Calculated properties

Compound & Symmetry & System & Method & Remark & Computed band-gap energy [eV] \\
\hline
monoclinic Cs$_{2}$K$_{2}$Zn$_{4}$Sb$_{3}$P & Cm & +2.4% [001] uniaxial strain & PBEsol & - & 0.00 \\
MgFeO2 & P4/mmm & - & r2SCAN & - & 0.00 \\
tetragonal In$_{2}$TiFCl$_{4}$ & P4/mmm & - & LDA & - & 0.00 \\
Fe11Si & Cmmm & no spin & PBEsol+SOC & - & 0.00 \\
trigonal InAl$_{3}$As$_{2}$P$_{2}$ & P3m1 & -1.5% [11$\bar{2}$0] uniaxial strain & LDA & - & 1.27 \\
C4H8N10O8 & P-1 & +0.8% biaxial strain in the (010) plane & ωB97X & - & 8.59 \\
W2TiSe4Te2 & P3m1 & - & HSE06 & - & 0.00 \\
monoclinic Y$_{2}$Al$_{3}$Si$_{2}$ & C2/m & -3.6% isotropic strain within the (100) plane & HISS & - & 0.00 \\
monoclinic Ba$_{2}$SrCaSe$_{3}$S & Pm & - & optB88-vdW & - & 1.93 \\
monoclinic Mg$_{4}$WTe$_{3}$O$_{16}$ & C2 & (001) biaxial strain, ε$_{∥}$ = -3%, ε$_{⊥}$ = 0 & HSE06 & - & 4.51 \\
rhombohedral Zn$_{2}$RhAl$_{3}$ & R$\bar{3}$m & under an applied pressure of 10 GPa & HSE06 & - & 0.00 \\
cubic MgCr$_{5}$O$_{8}$ & F$\bar{4}$3m & - & r2SCAN & - & 0.00 \\
rhombohedral Zn$_{4}$Pb$_{3}$Se$_{3}$Te$_{4}$ & R3m & - & PBEsol & - & 0.00 \\
monoclinic CaV$_{2}$O$_{6}$ & C2/m & - & LDA & - & 2.41 \\
monoclinic B$_{4}$NP$_{2}$As & Pm & - & r²SCANh & doubtful & 0.93 \\
tetragonal ZrPd$_{5}$Ga & P4/mmm & -2% [001] uniaxial strain & HISS & - & 0.00 \\